zinc telluride in No. 63, cell parameters taken from MnTe by GGA-PBE (remark: doubtful) → density of states within about 0.4 eV of the Fermi energy 0.234 states/eV per atom
Ru7Rh2Pt5 in No. 156, +1.6% (10-10) biaxial strain by GGA-PBEsol → density of states within about 0.4 eV of the Fermi energy 1.197 states/eV per atom, energy difference ΔE with respect to the unstrained lattice 11.52 meV/atom, mean in-plane normal stress in the tension-positive convention 8.110 GPa
Ti3MoSi2C6 in No. 5 by DFT-LDA → density of states within about 0.4 eV of the Fermi energy 0.461 states/eV per atom
CuSe in Cmcm, -1.6% biaxial strain in the (001) plane by GGA-PBE → density of states within about 0.4 eV of the Fermi energy 0.324 states/eV per atom
TaSi2CGe2 in P3m1, -3% biaxial strain in the (0001) plane by rSCAN → density of states within about 0.4 eV of the Fermi energy 0.344 states/eV per atom
HfZrMo2Si2 in No. 26, +1.6% (001) biaxial strain by r2SCAN meta-GGA → density of states within about 0.4 eV of the Fermi energy 0.437 states/eV per atom, energy difference ΔE with respect to the unstrained lattice 8.443 meV/atom, mean in-plane normal stress in the tension-positive convention 5.085 GPa
AgCdC12 in No. 191 by r2SCAN meta-GGA → density of states within about 0.4 eV of the Fermi energy 0.076 states/eV per atom
Pt3Ni3GeSi5 in No. 6, [010], [001] shear strain component = +1.2% by GGA-PBEsol (remark: doubtful) → density of states within about 0.4 eV of the Fermi energy 0.266 states/eV per atom